DFT results

When trigonal In2CuAu3Sn3 (11-20) (P3m1, no. 156) (4.6 Å thick) is calculated with PET-MAD-S 1.6 (machine-learned potential), the surface energy is 0.6 J/m².
We ran r2SCAN+SOC on the (11-20) surface of SrRuGe3 (P63/mmc) (12.3 Å film) and found that its work function is 4.1 eV.
When monoclinic Sc4AsTe3Se (Cm, no. 8) is calculated with WC, the density of states within about 0.4 eV of the Fermi level is 0.417 states/eV per atom.
We ran r2SCAN on VPt7Ge2 (I4/mmm) and found that its density of states within about 0.4 eV of the Fermi level is 0.504 states/eV per atom, its spin polarisation near the Fermi level is 29.36 % and its largest spin moment on one atom is 1.656 μB.